First-principles data

formula; space group; case; method; remark; result
CoPt2Cu2; R-3m, no. 166; (10-11)-oriented surface, 9.2 Å thick layer; LDA; -; "density of states within about 0.2 eV of the Fermi level 0.866 states/eV per atom; spin polarisation near the Fermi level -49.85 %; largest spin moment on one atom 1.901 μB"
PtNiAl2; Fm-3m; (110) surface, 6.3 Å film; HSE06; -; density of states within about 0.2 eV of the Fermi level 0.316 states/eV per atom
Y3CuAl5; P-62m; (10-10) surface, 12.0 Å film; LDA; doubtful; density of states within about 0.2 eV of the Fermi level 0.508 states/eV per atom
Pd3Au; I4/mmm, no. 139; (1 0 0)-oriented surface, 5.9 Å thick layer; LDA; -; density of states within about 0.2 eV of the Fermi level 1.872 states/eV per atom
CN; -; (010) slab, roughly 11 Å in thickness, outermost C sites occupied by Ge; PBEsol; -; density of states within about 0.2 eV of the Fermi level 0.186 states/eV per atom
Mo3Ru2Ni; P-6m2; (11-20) surface, 6.8 Å film; r²SCAN; -; density of states within about 0.2 eV of the Fermi level 0.985 states/eV per atom
Ag6Cu; R-3m; (11-20) surface, 5.7 Å film; PBEsol; -; density of states within about 0.2 eV of the Fermi level 0.353 states/eV per atom
LaOsGe3; I4mm, no. 107; (1 0 0)-oriented surface, 13.2 Å thick layer; r²SCAN; -; density of states within about 0.2 eV of the Fermi level 0.418 states/eV per atom
Ti5Sn; Cmmm; (100) surface, 8.0 Å film; SOGGA; -; density of states within about 0.2 eV of the Fermi level 1.422 states/eV per atom
Mg2Ir2Si; P4/mbm; (100) surface, 12.2 Å film; TM; -; density of states within about 0.2 eV of the Fermi level 0.430 states/eV per atom
Pt5Al; P4/mmm; (110) surface, 9.8 Å film; LDA; -; density of states within about 0.2 eV of the Fermi level 1.097 states/eV per atom
Hf2CuGe; P21/m, no. 11; (0 1 0)-oriented surface, 11.2 Å thick layer; r²SCAN; -; density of states within about 0.2 eV of the Fermi level 0.791 states/eV per atom
Mn8Si; I4/mmm, no. 139; (1 1 0)-oriented surface, 5.2 Å thick layer; PBEsol; doubtful; "density of states within about 0.2 eV of the Fermi level 1.263 states/eV per atom; spin polarisation near the Fermi level 2.73 %; largest spin moment on one atom 2.800 μB"
RuO3; P6322, no. 182; -; TM; -; density of states within about 0.2 eV of the Fermi level 0.409 states/eV per atom
MoRh; P4/mmm, no. 123; (1 1 0)-oriented surface, 7.7 Å thick layer; HSE06; -; density of states within about 0.2 eV of the Fermi level 0.875 states/eV per atom
MgScCu2; P63/mmc; (10-10) surface, 7.6 Å film; r²SCAN; -; density of states within about 0.2 eV of the Fermi level 0.665 states/eV per atom
Cu8Al; I4/mmm, no. 139; (1 0 0)-oriented surface, 7.6 Å thick layer; HSE06; doubtful; density of states within about 0.2 eV of the Fermi level 0.232 states/eV per atom
LaRhSn; P-62m, no. 189; (10-10)-oriented surface, 19.3 Å thick layer; HSE06; -; density of states within about 0.2 eV of the Fermi level 0.547 states/eV per atom
W; Pm-3n, no. 223; (3 1 1)-oriented surface, 4.4 Å thick layer; r²SCAN+SOC; -; density of states within about 0.2 eV of the Fermi level 0.865 states/eV per atom
Pt3Zn2; -; (0001) slab, ≈11-Å-thick layer, film plane {111} in the underlying cubic frame, outermost Pt exchanged for Rh; SCAN+rVV10; -; density of states within about 0.2 eV of the Fermi level 0.849 states/eV per atom
BaCu2Al; R-3m, no. 166; (10-10)-oriented surface, 3.7 Å thick layer; HSEsol; -; density of states within about 0.2 eV of the Fermi level 0.506 states/eV per atom
ordered HfSb0.25As0.5P0.25; P-6m2, no. 187; (11-20)-oriented surface, 7.5 Å thick layer; r²SCAN; -; density of states within about 0.2 eV of the Fermi level 0.529 states/eV per atom
ZrTi2Fe3; P4/mmm, no. 123; -; LDA; -; density of states within about 0.2 eV of the Fermi level 0.467 states/eV per atom
FeCo5; Cmmm, no. 65; (0 1 0)-oriented surface, 10.5 Å thick layer; r²SCAN; -; "density of states within about 0.2 eV of the Fermi level 0.597 states/eV per atom; spin polarisation near the Fermi level -69.21 %; largest spin moment on one atom 2.942 μB"